Calculated properties

[r2SCAN meta-GGA] monoclinic KZrS2F (P21/m, no. 11): average volume per atom = 23.2 Å^3/atom
[r2SCAN meta-GGA] cubic Y3TlN (110) (Pm-3m, no. 221): E_vac − EF = 2.76 eV
[r2SCAN meta-GGA] orthorhombic CdZn2O3 (Cmc21, no. 36): electronic part of the relative permittivity at the r²SCAN level = 5.21
[r2SCAN+rVV10] tetragonal CsNaTe (P4/nmm, no. 129): average volume per atom = 39.5 Å^3/atom